Calculated properties

Within r²SCAN+rVV10, Be₂LiF₅ in C2/c is found to have a calculated least direct gap of 8.65 eV.

Tc₂HfSb in Fm3̄m was studied in r²SCAN, where its volume equals 17 Å³ per atom.

AlGeTe₃ in P3̄m1 was studied in r²SCAN+D4, where its formation energy equals -0.2 eV per atom.

Within the Bethe-Salpeter equation (on r²SCAN's bands), NbCeSrKO₆ in F4̄3m is found to have a total oscillator strength of the first bright exciton of 1.89 per nm³, a height of the lowest singlet exciton above the lowest triplet of 2.9 meV, a best-polarised oscillator strength of the first bright exciton of 1.9 per nm³, a binding energy of the lowest singlet exciton by the Bethe-Salpeter equation of 0.846 eV and a height of the first bright exciton above the lowest singlet of 318 meV.

Within GGA-PBEsol, BaHI in P4/nmm is found to have a formation energy of -1.3 eV per atom.

NaZr2NbN4 in Cmmm was studied in HSE, where its volume equals 12 Å³ per atom.

ZrSb2 in Pnma was studied in r²SCAN+rVV10, from the optical spectrum, where its plasma energy of the free electrons equals 1.92 eV.

Re₂YGeC in Cmcm was studied in r²SCAN, where its volume equals 16 Å³ per atom.

Within r²SCAN, from the Fermi surface, Ti₂Zr₈Sb₇ in P3̄1m is found to have a mean plasma frequency of 2.06 eV.

HgCd2S3 in P3m1 was studied in r²SCAN+rVV10, where its density equals 5.60 g/cm³, its energy above competing phases equals 129 meV/atom and its cohesive energy equals 2.58 eV/atom.

strontia (SrO) in P6₃/mmc was studied in r²SCAN+rVV10, where its density equals 5.06 g/cm³, its energy above competing phases equals 78 meV/atom and its cohesive energy equals 5.36 eV/atom. In experiments on SrO (Fm-3m), the cohesive energy is 247 kcal/mol (298 K). In experiments on SrO (cubic, Fm-3m), the density is 4.99 g/cm³ (single crystal, 300 K).

1T-LiTiS2 in P-3m1 was studied in r²SCAN, where its width of the clear window above the lowest plasmon equals 0.64 eV, its width of the hyperbolic range of photon energy equals 0.70 eV, its chroma C* equals 10, its lightness L* equals 56, its redness a* equals -6 and its yellowness b* equals -8.

Within r²SCAN+D4, Ge2Sb2Te5 in P3m1 is found to have a mean electron effective mass of 0.24 electron masses.

Within HSE, CsYC₂O₆ in R3̄m is found to have a volume of 16 Å³ per atom.

Within r²SCAN, InAgBa₆N₂ in P6̄m2 is found to have a spin polarisation of the current, negative for the minority spin of 0.0 %, a lowest plasma frequency of any direction of 1.15 eV, a highest plasma frequency of any direction of 2.28 eV, a resistivity times mean free path of 38.3 10⁻¹⁶ Ω m², a resistivity times mean free path, along the best axis of 29.8 10⁻¹⁶ Ω m² and a resistivity times mean free path, along the worst axis of 88.5 10⁻¹⁶ Ω m².

In₄Sr₄N in Pmmm was studied in a learned potential, which relaxed it where DFT didn't, where its volume, as a learned potential alone relaxes it equals 27.77 Å³ per atom, its formation energy, as a learned potential alone relaxes it equals -0.508 eV per atom and its energy above rivals, as a learned potential alone relaxes it equals 59 meV per atom.